First-principles data

crystal & space group & system & theory & remark & result \\
\hline
W5Ta4Ti & P4/mmm & - & DFT (r2SCAN) & - & average DOS within approximately ±0.2 eV of the Fermi level 0.896 states/eV per atom \\
BaGeAs2(110) & I-42d & 7.9 Å film & hybrid DFT (HSE06) & - & surface energy 0.40 J/m2 \\
SnTe2 (tin ditelluride) & P-3m1 & neutral point defect Te_i, 27-atom cell & DFT-PBEsol & - & displacement d_max of the most displaced host atom 2.353 Å \\
PtRh2 & I4/mmm & - & DFT-PBEsol & - & cell volume per atom 14.0 Å³ per atom \\
VCr3InTe8 & R3m & - & PBEsol+DMFT & - & largest paramagnetic-state d-shell local moment at long times 3.373 μB; max. d-shell μ_inst 3.590 μB \\
MoTi3Si4(010) & Cmc21 & 9.9 Å film & DFT-PBEsol & - & surface energy 2.59 J/m2 \\
Fe7Ir & I4/mmm & - & hybrid DFT (HSE06) & doubtful: it includes the strain energy of another functional's geometry & ΔE_f -0.14 eV per atom \\
Ca2SF2(10-11) & P-3m1 & 9.0 Å film & DFT (r2SCAN) & - & electron affinity (EA) 0.89 eV \\
BiPtBa(11-20) & P63/mmc & 9.4 Å film & DFT (r2SCAN) & - & mean NN distance 2.891 Å; distance between the top and bottom atomic planes of the slab 7.859 Å; minimum atomic pair distance r_min 2.673 Å \\
Cu3NbS2Te2 & Cmm2 & Bi substituting for Te, 1 in 8 & DFT (r2SCAN) & - & substitution energy 1.86 eV \\
WMnBaO6 & P312 & neutral point defect He_i, 27-atom cell & DFT (r2SCAN) & - & cell spin magnetic moment 9 μB; highest spin moment of any atom 2.646 μB \\
BaCuAs & P213 & (001) surface, 6.6 Å film & HSEsol & - & calculated smallest direct gap 1.718 eV \\